## Ni1 Si1 (space group Pnma), randomly distributed C interstitials, 3.1 for every 100 lattice sites, starting position chosen with an ML potential
LDA on PBEsol geometries results
remark: the interstitials may not be on their most stable site; many defects may have changed form on relaxing
change in energy per interstitial if begun instead on the site that a DFT search chose: -0.14 eV